DFT results

| crystal | symmetry | theory | result |
|---|---|---|---|
| AgFe8Ga7Te8O48 | P312, No. 149 | HSE06 hybrid DFT | density 6.16 g/cm³; energy above competing phases 100 meV/atom |
| La4Mg3O9 | Cc, No. 9 | DD-RSH-CAM with spin-orbit coupling | computed band gap 5.89 eV |